amorphous oxide of Ga and Zn in the atomic ratio 1:1, O atom (bonded to 1 Ga and 2 Zn; 3.03 Å from the defect) at an O vacancy (charge 0; the missing O was bonded to 2 Ga and 1 Zn; nearest metals Ga at 1.5 Å, Ga at 1.6 Å, Zn at 2.3 Å, Zn at 3.3 Å and Ga at 3.6 Å) | HSE06 on r2SCAN geometries (remark: such values missed their lab check; a learned potential made the glass) | ¹⁷O quadrupole coupling constant (C_Q) 6.03 MHz
amorphous oxide of Ga and Zn in the atomic ratio 1:5, Zn atom (bonded to 4 O; 3.75 Å from the defect) at interstitial H (charge +1; as a hydroxyl; nearest metals Zn at 2.3 Å, Zn at 2.3 Å, Zn at 2.4 Å, Zn at 2.6 Å and Zn at 2.9 Å) | LAK on r2SCAN geometries (remark: such values missed their lab check; a learned potential made the glass) | ⁶⁷Zn C_Q -26.3 MHz
elemental phosphorus in Cmce, orthorhombic, (001)-oriented surface, black-phosphorus-type structure, axes a < c < b, 17.9 Å slab, with a stepped cut in a cell of 3.30 × 10.68 Å, for the P atom 1.02 Å below the outermost atom | r2SCAN+rVV10 | Bader effective charge Q -0.02 e | nearest-neighbour P-P distance 2.253 Å
the aqueous reaction CH3C(O)OOH + SiF3(SbH2) → CH3COOH + SiF3(OSbH2), undissociated molecules at 1 mol/L in pure water, no explicit solvent | ωB97M-V/SMD//B3LYP-D4 (remark: checked against only a few measurements) | Gibbs free energy change for the reaction at 25 °C -436.1 kJ mol⁻¹ | reaction energy (electronic, no ZPE or thermal corrections) -442.7 kJ mol⁻¹
dimerized Si(100) slab (2×1 reconstruction, one terminal H per dimer atom), band of the skeletal bend at Si bonded to C, two O and Si (mixed with the motion of the slab's own bonds; the 3rd highest in wavenumber of 3 such; one mode per cell) at the reacting site after the step Si-H* + SiPh(OMe)3 → Si-SiPh(OMe)2* + MeOH, 1.2 nm² per periodic cell | rev-vdW-DF2 (remark: the product may have lower forms; less sure, as it couples to atoms that were held) | harmonic frequency ω 297 cm^-1
reaction Rh(MeCp)(chd)* + O* → Rh(cyclo[CH2CHCHCHCHCH])(MeCp)* + OH* on Rh(100), chd: 1,3-cyclohexadiene | optB88-vdW//rev-vdW-DF2 (remark: this method puts whole depositions too far uphill; an adsorbed state has a lower form, perhaps behind a barrier; a bond is so stretched that an adsorbate may be little more than its pieces) | energy of reaction with all species adsorbed separately -3.02 eV
a-InGaZnO (In:Ga:Zn = 2:3:1), Ga atom (bonded to 5 O at 1.89 to 2.06 Å), defect-free quenched configuration #8 | DFT-r2SCAN (remark: such values missed their lab check; a learned potential made the glass; the sign means little, as η is near 1) | gallium-71 quadrupolar coupling C_Q -7.1 MHz | quadrupole asymmetry parameter η 0.98
diamond-cubic germanium in Fd-3m, cubic, Li_i, expt. lattice, q = +1, Td | DFT-PBEsol | average Li–Ge bond length (4 bonds of the defect Li, 64-site supercell, single k-point) 2.537 Å
RuF5* + AlCl2* → RuF4* + AlCl2F* on RuAl(110) (Al/Ru termination) | harmonic transition-state theory on r2SCAN+rVV10//rev-vdW-DF2 (remark: the same calculation in rev-vdW-DF2 missed its lab check on barriers; the energy of spin polarization is rev-vdW-DF2's; the slab's lower magnetic state isn't used) | log10 of the reverse rate constant in s⁻¹ at 300 °C, per site at unit coverages -5.6
Al3GaP4 in P-43m, cubic, As_Al, atomically ordered alloy | DD-RSH-CAM | max. stable charge state q 2 e | lowest thermodynamically stable charge state 0.00 e
Mo_Ni at the CSL interface between NiAl(110) and bcc Ta(110), solute at the most open Ni position (substitutional), 0.70 nm² per solute, 2:3 matched surface cells, 0° in-plane twist, 0.1% and 0.1% strain on Ta | DFT-r2SCAN (remark: not checked against measurements; an idealized interface, with no sites tried inside the Ta) | energy of the segregated solute minus that of the solute on a substitutional site in bulk NiAl -0.67 eV
gas-phase ligand exchange MoCp2Cl2 + AlH3 → MoHCpCl2 + AlH2Cp | r2SCAN-D4//ωB97X-D3(BJ) (remark: not checked against measurements) | molar reaction enthalpy Δ_rH at T = 298 K 15.9 kJ mol⁻¹
hafnium zirconate in Pc, monoclinic, Ga_Hf-H_i pair, polar orthorhombic phase, Hf and Zr in alternate (001) planes, charge -1, spin 1/2, about C1 symmetry, nucleus: O with 1 Ga at 1.87 Å, 1 Hf at 2.08 Å and 1 Zr at 2.13 Å, 1.87 Å from the atom with the most spin | DD-PBE0 on HSE06 geometries (remark: this charge is never the stable one) | Fermi contact hyperfine coupling a_iso of ¹⁷O -57.6 MHz | ¹⁷O dipolar hyperfine coupling T (A∥ = a_iso + 2T) -9.01 MHz | ¹⁷O quadrupolar coupling constant C_Q -3.30 MHz | Voronoi spin population of the atom 0.057 electrons
amorphous oxide of In and Zn in the atomic ratio 1:2, Zn atom (bonded to 4 O; 3.13 Å from the defect) at an O vacancy holding two H (charge 0; as two H on metals; the missing O was bonded to 1 In and 3 Zn; nearest metals Zn at 1.9 Å, Zn at 2.0 Å, In at 2.1 Å, Zn at 2.7 Å and Zn at 2.9 Å) | LAK on r2SCAN geometries (remark: such values missed their lab check; a learned potential made the glass) | ⁶⁷Zn C_Q 14.2 MHz
aqueous-phase scission of the tin–oxygen bond in Sn(OH)-OSnOH (a molecular model for SnO) by H3PO4, extra explicit waters: 3, etchant: 1 M, path: new group binds to the metal first | ωB97M-V/SMD//B3LYP-D4 (remark: this method missed its lab check; no saddle was found, so a constrained structure stands in for it; includes the metal's uptake of water; the metal may hold too few waters; forms with a further bridge, which can be much lower, were left out) | second-step (Sn–O bond scission) transition-state electronic energy relative to the reactants at infinite separation -168.5 kJ mol⁻¹
gaseous ScCl2(NCO), name: dichloro(isocyanato)scandium | G0W0@ωB97X-D3(BJ)//ωB97X-D3(BJ) (remark: not checked against measurements) | negative of the energy of occupied level 1 relative to vacuum, counted from the highest, degenerate levels grouped 11.3 eV | negative of the energy of occupied level 2 relative to vacuum, counted from the highest, degenerate levels grouped 11.5 eV | negative of the energy of occupied level 3 relative to vacuum, counted from the highest, degenerate levels grouped 12.1 eV | negative of the energy of occupied level 4 relative to vacuum, counted from the highest, degenerate levels grouped 12.3 eV | negative of the energy of occupied level 5 relative to vacuum, counted from the highest, degenerate levels grouped 12.8 eV | negative of the energy of occupied level 6 relative to vacuum, counted from the highest, degenerate levels grouped 13.2 eV
carbon-doped GaAlAs2 (P-4m2) containing 6.8×10²⁰ cm⁻³ of substitutional C_As (3.12% of that sublattice), neutral dopants arranged periodically in an ordered alloy, fixed undoped r2SCAN cell, without spin-orbit interaction | DFT-r2SCAN (remark: not checked against measurements) | energy of the lowest split conduction-band-edge level in the doped crystal relative to the undoped edge -0.127 eV | spectral weight of the lowest level formed by splitting of the conduction band edge E_c 27 % | energy of the second-lowest split conduction-band-edge level in the doped crystal relative to the undoped edge 0.051 eV | spectral weight of the second-lowest level of the split conduction band edge 49 % | energy shift upon doping of the third-lowest level of the split conduction band minimum 0.103 eV | spectral weight of the third-lowest split conduction-band-edge level 21 %
a-InGaZnO (In:Ga:Zn = 1:3:2), Ga atom (bonded to 5 O; to 4 O without the defect; 2.67 Å from the defect) at interstitial H (charge -1; as a hydroxyl; nearest metals Ga at 2.4 Å, Ga at 2.7 Å, Ga at 2.7 Å, Zn at 2.7 Å and Zn at 2.7 Å) | HSE06 on r2SCAN geometries (remark: such values missed their lab check; a learned potential made the glass; metals trap two of the electrons, and in HSE06 such forms are almost never as stable as charge +1; includes a lasting rearrangement of the glass) | gallium-71 quadrupolar coupling C_Q 19.5 MHz
wurtzite GaN in P63mc, Ru on Ga's site, charge 0, spin 1/2, about Cs symmetry | r2SCAN on HSE06 geometries | net unpaired spin on all gallium atoms combined 0.08 electrons | net unpaired spin on all nitrogen atoms combined 0.26 electrons | net unpaired spin on all ruthenium atoms combined 0.66 electrons
a-InGaZnO (In:Ga:Zn = 10:1:1), O atom (bonded to 3 In at 2.01 to 2.07 Å), defect-free quenched configuration #7 | HSE06 on r2SCAN geometries (remark: such values missed their lab check; a learned potential made the glass) | ¹⁷O quadrupole coupling constant (C_Q) 5.82 MHz
gaseous P(NHMe)3, name: tris(methylamino)phosphine | ωB97M-V//ωB97X-D3(BJ) | positive-ion energy change on relaxing from the neutral's geometry -0.82 eV
Ruddlesden-Popper Sr4Ti3O10 with 1 La for Sr and 1 Sc for Ti in 2 formula units, lowest arrangement found, stress-free, space group P1, the ideal Ruddlesden-Popper cell's axes a ≤ b | r2SCAN+rVV10 (remark: this method missed its lab check; the Ruddlesden-Popper cell can't hold tilts that may lower it; the cell is polar, so this may be a frozen ferroelectric's response) | soft-mode wavenumber along a 92 cm^-1 | soft-mode frequency along the b axis 123 cm^-1 | ω_soft (E ∥ c) 321 cm^-1 | ratio of the soft-mode dielectric strength to the ionic permittivity along a 0.31 | soft-mode fraction of the ionic dielectric constant along b 0.33 | soft-mode fraction of the ionic dielectric constant along c 0.22
ferroelectric lithium metaniobate, Ir_Nb | DFT-HSE06 | ZPL energy for hole capture by the -1 charge state 2.64 eV | reorganization energy for hole capture by the q = -1 defect 0.87 eV | ⟨ħω⟩ (h⁺ capture, initial q = -1) 86 meV | lower bound on the HR factor for hole capture at charge -1 10.1 | classical barrier height E_b for nonradiative h⁺ capture at q = -1 0.90 eV | emission peak energy for radiative hole capture in charge state -1 1.77 eV
rhombohedral dibismuth triselenide, Sn_Se, 6c site, 3-fold coordinated by bismuth, average site–Bi distance 2.85 Å | G0W0@r2SCAN + r2SCAN+rVV10 relaxation energies (remark: spin-orbit coupling matters here, and is left out; not converged with the cell's size; not checked against measurements) | trap level E_t − E_v (-/0) 0.66 eV
upward diffusion of subsurface oxygen at the Si/Ti-terminated (0001) facet of Ti5Si3, 2.1 O atoms/nm², from the most stable subsurface site within 2.15 Å of the surface to the most stable surface site | r2SCAN+rVV10 + harmonic transition-state theory on rescaled rev-vdW-DF2 geometries and vibrations (remark: not checked against measurements; the slab may have a lower magnetic state) | common logarithm of the first-order rate constant (s⁻¹) at 200 °C -4.3 | common logarithm of the first-order rate constant (s⁻¹) at 300 °C -1.3 | common logarithm of the first-order rate constant (s⁻¹) at 400 °C 0.8
Ti,C-codoped wurtzite AlN with 8.33% of the cation sites occupied by Ti and 8.33% of the anion sites by C, zero stress, single Al44Ti4C4N44 SQS, homogeneous polarization switching via the nonpolar h-BN-like phase | HSE06 on r2SCAN+rVV10 geometries (remark: not checked against measurements) | activation barrier for ferroelectric switching 171.8 meV per formula unit
(CH3)3SiCl adsorbed on bare Ru(10-10), 1.09 intact molecules per nm² | r2SCAN+rVV10 (remark: at best metastable, as a reacted form is lower in r2SCAN+rVV10) | adsorption-induced deformation energy of the surface 0.03 eV | molecular deformation energy on adsorption 0.10 eV | interaction energy between the distorted adsorbate and distorted surface -1.27 eV | nonlocal correlation contribution to the adsorption energy (dispersion) -0.52 eV
MoBr2 adsorbed on Mo/Si-terminated tetragonal MoSi2(110) | RPBE//rev-vdW-DF2 (remark: the same calculation in rev-vdW-DF2 missed its lab check) | formation energy w.r.t. Mo(s) + HBr(g) + H2(g) -1.77 eV
molybdenite (moly disulfide) in P6_3/mmc, hexagonal, Vac_Mo-H_i pair, 2H polytype, at the measured lattice, charge -3, atom: S with 2 Mo at 2.35 to 2.36 Å, 2.5 Å from the defect | PBEsol ΔSCF on r2SCAN geometries (remark: such values missed their lab check, which had only other elements; an unsure alignment) | S 2p core-electron binding energy shift (ΔCEBE) relative to the pristine lattice -2.32 eV
a-InGaZnO (In:Ga:Zn = 2:1:3), O atom (bonded to 2 In and 1 Ga; to 3 In and 1 Ga without the defect; 3.93 Å from the defect) at an O vacancy holding one H (charge -1; as H on metal; the missing O was bonded to 2 In, 1 Ga and 1 Zn; nearest metals In at 2.0 Å, In at 2.2 Å, Zn at 2.5 Å, Ga at 3.0 Å and Zn at 3.1 Å) | DFT-r2SCAN (remark: such values missed their lab check; a learned potential made the glass; metals trap two of the electrons, and in HSE06 such forms are almost never as stable as charge +1) | ¹⁷O quadrupole coupling constant (C_Q) 4.03 MHz | quadrupole asymmetry parameter η 0.45
wurtzite ZnO in P63mc, Hg on Zn's site, in its lowest form at each charge | DFT-r2SCAN (remark: not checked against measurements) | minimum principal component of the elastic dipole tensor for q = 0 (positive = expansive) 8.7 eV | middle principal value of the elastic dipole tensor P_ij at q = 0 (positive = expands the crystal) 8.7 eV | highest principal component of the elastic dipole tensor, P_max (charge state 0, positive for expansion of the host) 8.9 eV
amorphous SiO2 between Mo(110) electrodes with 1.8 more O per nm², Mo atom (bonded to 1 F at 2.14 Å and 9 Mo at 2.64 to 3.15 Å; bonded to the added F; in the electrode's outer plane) at interstitial F (1.7 Å into the amorphous SiO2 from the electrode's outer plane) in a stack | DFT-r2SCAN (remark: one small model of the interface; the stack has a lower, rebuilt form) | Bader partial charge q of molybdenum (ground state) 0.27 e